crystal; method; remark; result
one Cr atom on free-standing monolayer 1T-TiS2 with one S vacancy in the upper face; rev-vdW-DF2 on r2SCAN+rVV10 geometries; "not checked against measurements; assumes that the spin changes freely"; "barrier to pass through the sheet from where it lands (from above) 0.95 eV; barrier to pass through the sheet from where it lands (from below) 1.48 eV"
one Fe atom on free-standing graphene with a single C vacancy; RPBE on r2SCAN+rVV10 geometries; "not checked against measurements; an electronic state is unsure; leaving the opening costs more"; barrier to pass through the sheet from where it lands 2.71 eV
Ta/1T-SnS2 monolayer with one upper-face S monovacancy (one Ta atom, no substrate); r2SCAN+rVV10; "not checked against measurements; may not be converged; a trap on the path costs more to leave"; "barrier to pass through the sheet from where it lands (from above) 0.33 eV; barrier to pass through the sheet from where it lands (from below) 2.82 eV"
single Pt atom on freestanding pristine monolayer 1H-MoS2; r2SCAN+rVV10; not checked against measurements; barrier to pass through the sheet from where it lands 4.61 eV
single Pb atom on freestanding pristine monolayer 1T-HfS2; rev-vdW-DF2 on r2SCAN+rVV10 geometries; "not checked against measurements; may not be converged; assumes that the spin changes freely"; barrier to pass through the sheet from where it lands 4.73 eV
single Pd atom on free-standing ML h-BN with an B-rich 5-7 tilt grain boundary (B-B bonds, misorientation 21.8°); RPBE on r2SCAN+rVV10 geometries; not checked against measurements; "barrier to pass through the sheet from where it lands (from above) 3.78 eV; barrier to pass through the sheet from where it lands (from below) 3.23 eV"
one Bi atom on free-standing pristine monolayer 1T-SnS2; rev-vdW-DF2 on r2SCAN+rVV10 geometries; not checked against measurements; "barrier to pass through the sheet from where it lands 3.10 eV; barrier to pass through the sheet from its deepest site 3.65 eV"
one In atom on free-standing monolayer 1T-PtS2 with one S vacancy in the upper face; rev-vdW-DF2 on r2SCAN+rVV10 geometries; not checked against measurements; "barrier to pass through the sheet from where it lands (from above) 2.32 eV; barrier to pass through the sheet from where it lands (from below) 1.97 eV"
Ti on free-standing pristine 1L 1H-WSe2 under +6% biaxial strain (tensile); RPBE on r2SCAN+rVV10 geometries; "not checked against measurements; may not be converged; a trap on the path costs more to leave; the highest hop lies on one face, not in the crossing; assumes that the spin changes freely"; barrier to pass through the sheet from where it lands 0.44 eV
one Rh atom on free-standing graphene with a single C vacancy under 4% biaxial tensile strain; HSE06+rVV10 on r2SCAN+rVV10 geometries; "not checked against measurements; leaving the opening costs more"; barrier to pass through the sheet from where it lands 2.12 eV
one Al atom on free-standing monolayer 1H-WS2 with O in place of one S of the upper face; r2SCAN+rVV10; not checked against measurements; "barrier to pass through the sheet from where it lands (from above) 4.77 eV; barrier to pass through the sheet from where it lands (from below) 4.11 eV"
single K atom on freestanding pristine monolayer 1H-MoSe2; HSE06+rVV10 on r2SCAN+rVV10 geometries; not checked against measurements; barrier to pass through the sheet from where it lands 7.61 eV